DFT results

r²SCAN run on In2BiSbTe6 (Pm), (001) plane strained biaxially by +3% finished: computed band gap = 0.33 eV
PBEsol run on ScGe2SbSeS4 (Cm) finished: lattice parameter a = 12.12 angstrom, lattice constant b = 5.394 angstrom, c = 8.536 angstrom, density = 4.326 g/cm³, nearest-neighbor distance averaged over all atoms = 2.505 angstrom, cell angle beta (conventional cell) = 134.4 deg
WC run on orthorhombic NbKO3, (001) plane strained biaxially by -1.2% finished: computed direct gap Eg,dir = 2.593 eV
r²SCAN run on GeSi3 (Pmma), uniaxial [100] strain of +2% finished: atomic volume = 21.0 Å³/atom
PBEsol run on MgSc2HfO6 (R-3) (remark: without LO-TO splitting) finished: highest Γ-point phonon frequency = 651 cm⁻¹
MS2 run on GaIrBe4 (F-43m) (remark: doubtful: it includes the strain energy of another functional's geometry) finished: formation enthalpy = -0.42 eV per atom
PBEsol run on Pd2Ba2SiGe5 (Amm2) finished: density of states within about 0.4 eV of the Fermi energy = 0.346 states/eV per atom, modulus of rigidity (Hill average) = 44.29 GPa, Hill-averaged Young's modulus = 112.5 GPa, maximum zone-centre vibrational frequency of the computational cell = 287.0 cm⁻¹, formation energy referenced to the I4mm phases of BaPdSi3 and BaPdGe3 = 3.119 meV per atom, Poisson's ratio (Hill) = 0.271
PET-OMAD-S (machine-learned potential) run on Ga2In3AsSb4 (R3m), -2.25% strain along the [0001] axis, no transverse cell relaxation finished: E(ε) − E(0) = 4.299 meV per atom, uniaxial stress σ (positive in tension) = -2.029 GPa